Computed values

formula, space group, case, theory, remark, result
LiV2O4, P21/m, -4.5% uniaxial strain along [001], PBEsol, -, magnetic moment 0.43 μB/atom
CrCuSeTe, P3m1, "+1.6% uniaxial strain along [0001], other dimensions held", PBEsol, doubtful, longitudinal stress in uniaxial tension (+) or compression (−) 1.583 GPa
LiCoO2, P4/mmm, -, PBEsol, -, magnetic moment 0.54 μB/atom
GaAlN2, Ima2, -, MACE-MPA-0 (machine-learned potential), -, relative energy vs. R3m ordering -0.480 meV per atom